Computed values

Q: What does r2SCAN meta-GGA give for GaMn (Pmma)?
A: The density is 7.26 g/cm³, the cohesive energy is 3.21 eV/atom and the states at Fermi level is 0.468 per eV per atom.